First-principles data

Ca substituting for Mg in MgAs2 (I4122) (1 in 8) was studied in DFT (r2SCAN), where its a-axis length equals 8.023 Å, its c-axis length equals 4.647 Å, its average distance from the dopant site to its 4 nearest neighbors equals 2.880 Å and its lattice volume change on a per-atom basis equals 2.952 %.
Within DFT (r2SCAN), Al substituting for B in W2FeB2 (P4/mbm) (1 in 12) is found to have an a-axis length of 5.810 Å, a c-axis length of 3.193 Å, an avg. dopant–NN distance of 2.076 Å and a lattice volume change on a per-atom basis of 3.146 %.
Within DFT (r2SCAN), a substitutional N impurity at the B site (N_{B}) in hP16-tungsten triboride (substitution level 1/36) is found to have an a-axis length of 5.156 Å, a c-axis length of 6.359 Å, an average distance from the dopant site to its 3 nearest neighbors of 1.625 Å and a lattice volume change on a per-atom basis of -0.060 %.
Within DFT (r2SCAN), a substitutional Zn impurity at the Ga site (Zn_{Ga}) (site 1 of 5) in Ga5AlP3As3 (#156) (substitution level 1/15) is found to have an a-axis length of 3.925 Å, a c-axis length of 19.30 Å, an average distance from the dopant site to its 4 nearest neighbors of 2.415 Å and a lattice volume change on a per-atom basis of -0.252 %.
Mn3Ga (#11) was studied in DFT-PBEsol (remark: doubtful), where its a-axis length equals 5.033 Å, its lattice constant b equals 4.143 Å and its c-axis length equals 5.036 Å.
A substitutional Sn impurity at the Al site (Sn_{Al}) in K2AlH5 (#123) (substitution level 1/4) was studied in DFT (r2SCAN), where its a-axis length equals 5.920 Å, its c-axis length equals 3.721 Å, its average distance from the dopant site to its 6 nearest neighbors equals 1.961 Å and its lattice volume change on a per-atom basis equals 5.855 %.
A substitutional Cd impurity at the Pt site (Cd_{Pt}) in CoPt3 (#221) (substitution level 1/24) was studied in DFT-PBEsol, where its a-axis length equals 3.839 Å, its average distance from the dopant site to its 12 nearest neighbors equals 2.745 Å and its lattice volume change on a per-atom basis equals 0.709 %.
La5YIn6 (C2/m) was studied in DFT (r2SCAN), where its a-axis length equals 9.590 Å, its lattice constant b equals 16.67 Å and its c-axis length equals 5.548 Å.
Within DFT (r2SCAN), Sc2PdCu2 (#127) is found to have an a-axis length of 6.896 Å, a c-axis length of 3.478 Å, a ρ of 6.494 g/cc, a mean distance to the closest neighbouring atom of 2.548 Å and a shortest interatomic distance d_min of 2.395 Å.
A substitutional Lu impurity at the Sc site (Lu_{Sc}) (site 1 of 3) in Sc3Zr (#12) (substitution level 1/24) was studied in DFT (r2SCAN), where its a-axis length equals 6.539 Å, its lattice constant b equals 6.538 Å, its c-axis length equals 9.655 Å, its average distance from the dopant site to its 12 nearest neighbors equals 3.271 Å and its lattice volume change on a per-atom basis equals 0.496 %.
Rh substituting for Ge in β-Ge3N4 (P63/m) (1 in 18) was studied in hybrid DFT (HSE06), where its a-axis length equals 7.988 Å, its c-axis length equals 3.081 Å, its average distance from the dopant site to its 4 nearest neighbors equals 1.948 Å and its lattice volume change on a per-atom basis equals 0.120 %.
Within DFT-PBEsol, Sb substituting for Si in UOs2Si2 (Fmmm) (1 in 16) is found to have an a-axis length of 5.828 Å, a lattice constant b of 5.839 Å, a c-axis length of 9.611 Å, an average distance from the dopant site to its 5 nearest neighbors of 2.559 Å and a lattice volume change on a per-atom basis of 1.530 %.
Within DFT-PBEsol, FeIr2Ni8 (C2/m) is found to have an a-axis length of 12.76 Å, a lattice constant b of 3.558 Å, a c-axis length of 5.652 Å, a ρ of 12.25 g/cc, a mean distance to the closest neighbouring atom of 2.463 Å and a ∠(a, c) of the conventional cell of 106.0 deg.
Within DFT (r2SCAN), La3Rh9P2 (P-3m1) is found to have an a-axis length of 6.154 Å and a c-axis length of 7.414 Å.
Within DFT-PBEsol, Mn2Fe2Co3Ni9 (Pmm2) is found to have an a-axis length of 3.490 Å, a lattice constant b of 3.518 Å and a c-axis length of 13.85 Å.
V substituting for Si in CaMnSi2O6 (C2/c) (1 in 8) was studied in DFT (r2SCAN) (remark: not the ground state), where its a-axis length equals 9.981 Å, its lattice constant b equals 9.066 Å, its c-axis length equals 5.330 Å, its average distance from the dopant site to its 4 nearest neighbors equals 1.817 Å and its lattice volume change on a per-atom basis equals 0.748 %.